Calculated properties

* InS2Ta [P-6m2], crystal structure from r2SCAN: r2SCAN product ρλ of resistivity and mean free path (constant mean free path, along a) 17.9 ×10⁻¹⁶ Ω m², product ρλ of resistivity and mean free path (constant mean free path, along c) 36.9 ×10⁻¹⁶ Ω m², product ρλ of resistivity and mean free path (constant mean free path, from the conductivity's mean over directions) 21.6 ×10⁻¹⁶ Ω m²
* ZB Al0.75Sc0.25N containing silicon dopants on 12.5% of cation sites and compensating cation vacancies at a site fraction of 4.17%, 0 GPa, Al28Sc12Si6N48 quasirandom supercell, single configuration: r2SCAN+rVV10 volume per cation site 22.32 Å³
* the gas-phase reaction Ru(tmm)(CO)2 + SiH3NHSiH3 → RuH(N(SiH3)2)(tmm)(CO)2, second reactant: a molecular model of an imide bridge; surface modeled: silicon nitride; tmm: trimethylenemethane: transition-state theory with Eckart tunneling on ωB97M-V//ωB97X-D3(BJ) (remark: not checked against measurements; in ωB97M-V at 300 °C it's limited by the product's own Gibbs energy, so only an upper bound; the pair has a much lower bound form, so the molecule may stay on the site instead; a species has a lower, rearranged form; needs a change of spin, so may be far slower; a species is a high-lying triplet, not what would really form) log10 of the reaction probability per collision (100 °C, singlet path, high-pressure limit) -27.2, log10 of the reaction probability per collision (200 °C, singlet path, high-pressure limit) -22.4, log10 of the reaction probability per collision (300 °C, singlet path, high-pressure limit) -19.2, log10 of the reaction probability per collision (400 °C, singlet path, high-pressure limit) -16.9
* aqueous-phase oxidation of SiH2(OH)-Ge(GeH3)3 (a model cluster for SiGe) with H2O2 at the Si-Ge bond, with 3 extra water molecules treated explicitly, 1 mol L⁻¹ etchant, oxidation via a multistep mechanism: r2SCAN-D4/SMD//B3LYP-D4 (remark: this method missed its lab check; in ωB97M-V/SMD it lies below a neighboring minimum, so is no barrier from that side) Gibbs energy of the first transition state relative to the separated reactants (Si-O forms and 2 H transfers, 25 °C) 57.3 kJ/mol, Gibbs energy of the second transition state relative to the separated reactants (2 H transfers, 25 °C) 55.3 kJ/mol